Simulation summary

* InFe$_4$ in I4/m, no. 87: DFT-r2SCAN net magnetic moment μ 2.12 Bohr magnetons per atom
* AgKTeS$_3$ in P2$_1$/c, no. 14: r2SCAN+rVV10 net magnetic moment μ 0.00 Bohr magnetons per atom
* GaCr$_3$N in P$\bar{4}$m2, no. 115: DFT-r2SCAN net magnetic moment μ 0.00 Bohr magnetons per atom
* PtSiSb in Pbca, no. 61: DFT-r2SCAN net magnetic moment μ 0.00 Bohr magnetons per atom
* NbScSi in Pnma, no. 62: DFT-r2SCAN (remark: the magnetic order is undecided) net magnetic moment μ 0.19 Bohr magnetons per atom
* Al$_2$Cu$_4$Sr in I4/mcm, no. 140: DFT-r2SCAN net magnetic moment μ 0.00 Bohr magnetons per atom
* RhTcHf$_2$ in P4/mmm, no. 123: DFT-r2SCAN net magnetic moment μ 0.00 Bohr magnetons per atom
* CdZnTe2 in P-4m2: r2SCAN+rVV10 net magnetic moment μ 0.00 Bohr magnetons per atom
* pyrochlore yttrium dititanate: r2SCAN+U net magnetic moment μ 0.00 Bohr magnetons per atom
* KMoAs$_2$O$_8$ in C2/m, no. 12: r2SCAN+U net magnetic moment μ 0.00 Bohr magnetons per atom
* In$_{15}$TaAs$_{16}$ in I$\bar{4}$3m, no. 217: r2SCAN+rVV10 (remark: the magnetic order is undecided) net magnetic moment μ 0.06 Bohr magnetons per atom
* GaAgPr in Imm2, no. 44: DFT-r2SCAN (remark: 4f moments left out) net magnetic moment μ 0.00 Bohr magnetons per atom
* GaSi28C3 in I-43m: B3LYP net magnetic moment μ 0.00 Bohr magnetons per atom
* HfIn$_2$O$_5$ in Pnma, no. 62: DFT-r2SCAN net magnetic moment μ 0.00 Bohr magnetons per atom
* orthorhombic Ni$_4$B$_3$: DFT-PBEsol net magnetic moment μ 0.00 Bohr magnetons per atom
* Rb₈KNa₁₅Sb₈Se₃₂ in I4̄, tetragonal: HSEsol net magnetic moment μ 0.00 Bohr magnetons per atom
* Ti$_4$AlTe$_8$ in F$\bar{4}$3m, no. 216: r2SCAN+rVV10 net magnetic moment μ 0.00 Bohr magnetons per atom
* Zn$_2$Au$_5$Li in Pbam, no. 55: DFT-r2SCAN net magnetic moment μ 0.00 Bohr magnetons per atom
* Mg2Rh5GeB2 in P4/mbm: DFT-r2SCAN net magnetic moment μ 0.00 Bohr magnetons per atom
* TaRu4Ga3 in I4/mmm: DFT-r2SCAN net magnetic moment μ 0.00 Bohr magnetons per atom
* Ir$_5$Cr$_3$ in Amm2, no. 38: DFT-r2SCAN net magnetic moment μ 0.14 Bohr magnetons per atom
* LaAu4 in I4/mmm: DFT-r2SCAN net magnetic moment μ 0.00 Bohr magnetons per atom
* Ta$_2$Zn$_2$O$_7$ in Fd$\bar{3}$m, no. 227: DFT-r2SCAN net magnetic moment μ 0.00 Bohr magnetons per atom
* CdAs2 in I4122: HSE06+D3 net magnetic moment μ 0.00 Bohr magnetons per atom
* IrNbTa$_2$ in Fm$\bar{3}$m, no. 225: DFT-r2SCAN net magnetic moment μ 0.00 Bohr magnetons per atom
* dicesium telluride (Cs$_2$Te) in Pnma, no. 62: DFT-r2SCAN net magnetic moment μ 0.00 Bohr magnetons per atom
* Pd6Au3Te in P21/m: DFT-r2SCAN net magnetic moment μ 0.00 Bohr magnetons per atom
* VZrO$_4$ in P2/c, no. 13: r2SCAN+U net magnetic moment μ 0.00 Bohr magnetons per atom
* AlAgGeSe$_4$ in I$\bar{4}$, no. 82: r2SCAN+rVV10 net magnetic moment μ 0.00 Bohr magnetons per atom
* vysotskite (palladium monosulfide) in P4$_2$/m, no. 84: HSEsol net magnetic moment μ 0.00 Bohr magnetons per atom
* Ti$_2$ZrO$_6$ in P1, no. 1: DFT-r2SCAN net magnetic moment μ 0.00 Bohr magnetons per atom
* ZnCa$_2$As$_2$ in Ibam, no. 72: DFT-r2SCAN net magnetic moment μ 0.00 Bohr magnetons per atom